compound  method  remark  log10 of the pseudo-first-order rate coefficient (s⁻¹) at 200 °C under 100 Pa of the co-reactant  log10 of the pseudo-first-order rate coefficient (s⁻¹) at 300 °C under 100 Pa of the co-reactant  log10 of the pseudo-first-order rate coefficient (s⁻¹) at 400 °C under 100 Pa of the co-reactant
gas-phase reaction SeMe2 + NH3 → SeMe(NH2) + CH4  transition-state theory on CCSD(T)//ωB97M-V  not checked against measurements; the barrier from the reactants' complex may be much higher  -37.4  -30.3  -25.3
gas-phase reaction Y(MeCp)3 + HF → Y(MeCp)2F + MeCpH  transition-state theory on r2SCAN-D4//ωB97M-V  not checked against measurements; the reactants first form a complex; the barrier from the reactants' complex may be much higher; at the collision or kT/h limit  6.9  6.9  6.9
gas-phase reaction GeH4 + H2O → GeH3(OH) + H2  transition-state theory on PBE0-D3(BJ)  not checked against measurements; the barrier from the reactants' complex may be much higher  -16.6  -13.0  -10.4
the gas-phase reaction SiHMe3 + NH3 → SiHMe2(NH2) + CH4  transition-state theory on ωB97M(2)//PBE0-D3(BJ)  not checked against measurements; the barrier from the reactants' complex may be much higher  -20.9  -16.8  -13.9
the gas-phase reaction LaCp3 + H2O → LaCp2(OH) + CpH  transition-state theory on r2SCAN-D4//PBE0-D3(BJ)  not checked against measurements; the saddle lies below the separated products; the barrier from the reactants' complex may be much higher  1.6  1.9  2.1
gas-phase reaction AsMe3 + NH3 → AsMe2(NH2) + CH4  transition-state theory on PBE0-D3(BJ)  not checked against measurements; the barrier from the reactants' complex may be much higher  -23.8  -19.0  -15.7
gas-phase reaction Sn(OtBu)4 + H2S → Sn(OtBu)3(SH) + tBuOH  transition-state theory on r2SCAN-D4//PBE0-D3(BJ)  not checked against measurements; the barrier from the reactants' complex may be much higher  0.3  0.7  0.9
gas-phase reaction In(NEtMe)3 + H2S → In(NEtMe)2(SH) + HNEtMe  transition-state theory on r2SCAN-D4//ωB97M-V  not checked against measurements; the reactants first form a complex; the barrier from the reactants' complex may be much higher  6.3  5.4  4.9